Simulation summary

We ran r2SCAN+rVV10 on GeSe/HfNBr bilayer and found that its binding energy per unit area is 15.6 meV Å⁻², its van der Waals gap is 3.38 Å and its interfacial dipole is 0.135 eV.

We ran r2SCAN+rVV10 on PbI2 on In2Se3-up and found that its binding energy per unit area is 10.1 meV Å⁻², its van der Waals gap is 3.59 Å and its interfacial dipole is -0.103 eV.